{"formula": "MgO", "case": "nearest-neighbor Va_{O}–Ti_{Mg} pair, charge 0, spin 1, about C4v symmetry, nucleus: Mg with 6 O at 2.09 to 2.11 Å, 3.07 Å from the atom with the most spin, mean of 4 alike", "xc": "DD-PBE0 on HSE06 geometries", "magnesium-25 quadrupole coupling constant eQV_zz/h [MHz]": -0.38, "Voronoi spin population of the atom [electrons]": 0.003}
{"formula": "theta-Al2O3", "case": "nearest-neighbor Mg_{Al}–Ga_{Al} pair, charge +1, spin 1, on the Al site with 4 O at a mean 1.77 Å and the Al site with 6 O at a mean 1.93 Å, about C1 symmetry, nucleus: Mg with 6 O at 1.94 to 2.12 Å, part of the defect, 2.12 Å from the atom with the most spin", "xc": "DD-PBE0 on HSE06 geometries", "magnesium-25 quadrupole coupling constant eQV_zz/h [MHz]": -10.3, "Voronoi spin population of the atom [electrons]": -0.007}